First-principles data

We ran transition-state theory on rev-vdW-DF2//r2SCAN+rVV10 on RuO4 adsorbed on a full inhibitor layer of 1,2,4-triazole (bound by triazole + NH2* → C2H2N3* + NH3; 3.4 per nm²) on non-crystalline Si3N4 with 4.3 surface NH2 and 4.3 surface NH per square nanometer (supercell area 1.16 nm², p_gas = 10 Pa) (remark: not checked against measurements; one patch of a glass that a learned potential made; the slab has a lower form; with estimated vibrations) and found that its log10(equilibrium coverage) of the molecularly adsorbed species at 250 °C, as a fraction of sites and with reactions neglected is -7.6.

We ran transition-state theory on rev-vdW-DF2//r2SCAN+rVV10 on (cyclopentadienyl)tris(dimethylamido)hafnium adsorbed on a full inhibitor layer of bis(dimethylamino)dimethylsilane (bound by SiMe2(NMe2)2 + H* → SiC4H12N* + C2H7N; 2.1 per nm²) on a-SiO2 (4.1 OH/nm²) (supercell area 1.45 nm², p_gas = 10 Pa) (remark: not checked against measurements; one patch of a glass that a learned potential made; the slab has a lower form; with estimated vibrations) and found that its log10(equilibrium coverage) of the molecularly adsorbed species at 250 °C, as a fraction of sites and with reactions neglected is -9.1.

When Si2Cl6 adsorbed on a full inhibitor layer of aniline (bound by aniline → C6H6N* + ½ H2; 2.0 per nm²), less one molecule per cell, on clean W(110) surface (supercell area 1.48 nm², p_gas = 10 Pa) is calculated with transition-state theory on optB88-vdW//r2SCAN+rVV10 (remark: not checked against measurements; a better pose may have been missed; with estimated vibrations), the log10(equilibrium coverage) of the molecularly adsorbed species at 400 °C, as a fraction of sites and with reactions neglected is -7.3.

We ran transition-state theory on r2SCAN+rVV10 on tetrakis(dimethylamido)hafnium adsorbed on a full inhibitor layer of benzotriazole (bound by benzotriazole → C6H5N3*; 1.9 per nm²) on bare Ru(0001) (1.57 nm² cell, gas at 10 Pa) (remark: not checked against measurements; with estimated vibrations) and found that its log10(equilibrium coverage) of the molecularly adsorbed species at 250 °C, as a fraction of sites and with reactions neglected is -5.2.

We ran transition-state theory on optB88-vdW//r2SCAN+rVV10 on HfCl4 adsorbed on a full inhibitor layer of ethanol (bound by EtOH + OH* → C2H5O* + H2O; 5.9 per nm²) on a-HfO2 (6.7 OH/nm²) (supercell area 1.19 nm², p_gas = 10 Pa) (remark: not checked against measurements; one patch of a glass that a learned potential made; with estimated vibrations) and found that its log10(equilibrium coverage) of the molecularly adsorbed species at 250 °C, as a fraction of sites and with reactions neglected is -6.4.

When MoO2Cl2 adsorbed on a full inhibitor layer of chlorotrimethylsilane (bound by SiMe3Cl + H* → SiC3H9* + HCl; 2.7 per nm²), less one molecule per cell, on amorphous Al2O3 with 7.2 OH per nm² (1.11 nm² cell, gas at 10 Pa) is calculated with transition-state theory on optB88-vdW//r2SCAN+rVV10 (remark: not checked against measurements; one patch of a glass that a learned potential made; the slab has a lower form; with estimated vibrations), the log10(equilibrium coverage) of the molecularly adsorbed species at 400 °C, as a fraction of sites and with reactions neglected is -5.1.

When tricarbonyl(trimethylenemethane)ruthenium adsorbed on a full inhibitor layer of thiophene (bound by thiophene → C4H3S* + ½ H2; 3.9 per nm²) on clean (100)-oriented TiN surface (supercell area 1.78 nm², p_gas = 10 Pa) is calculated with transition-state theory on optB88-vdW//r2SCAN+rVV10 (remark: not checked against measurements; with estimated vibrations), the log10(equilibrium coverage) of the molecularly adsorbed species at 250 °C, as a fraction of sites and with reactions neglected is -6.8.

When 3-hexyne adsorbed on amorphous MoO3 with 4.1 OH/nm² (model of the native oxide on Mo) (supercell area 1.46 nm², p_gas = 10 Pa) is calculated with transition-state theory on optB88-vdW//r2SCAN+rVV10 (remark: not checked against measurements; one patch of a glass that a learned potential made), the log10(equilibrium coverage) of the molecularly adsorbed species at 250 °C, as a fraction of sites and with reactions neglected is -6.6.